With r²SCAN+rVV10, we obtain for a freestanding (111)-oriented monoclinic HfO2 (P21/c) thin film with a thickness of 5 cation layers (with 5 H2O taken up on each face per 49 Å² cell) (remark: not checked against measurements; some molecules are loosely bound and turn easily; sensitive to the arrangement of H) an absolute electrostatic potential energy difference between the vacuum regions on either side of the slab of 0.01 eV and a shift in bulk-based ionization potential from the bare-slab value (averaged over both surfaces) of -2.01 eV.

Calculations on a freestanding (110)-oriented monoclinic ZrO2 (P21/c) thin film with a thickness of 8 cation layers (with 1 H2O taken up on each face per 39 Å² cell) with r²SCAN on r²SCAN+rVV10 geometries (remark: not checked against measurements; sensitive to the arrangement of H) yield an absolute electrostatic potential energy difference between the vacuum regions on either side of the slab of 0.00 eV.

With HSE06 on r²SCAN+rVV10 geometries, we obtain for a free-standing Hf0.5Zr0.5O2 slab (parent phase: tetragonal P42/nmc, orientation: (001), cation layers: 4) (indexed on a 3.6 × 3.6 × 5.2 Å cell, Hf and Zr in alternate planes, with 2 H2O taken up on each face per 26 Å² cell) (remark: not checked against measurements; it may have no barrier to the lower form; sensitive to the arrangement of H; only metastable) an absolute electrostatic potential energy difference between the vacuum regions on either side of the slab of 0.60 eV and a shift in bulk-based ionization potential from the bare-slab value (averaged over both surfaces) of -2.38 eV.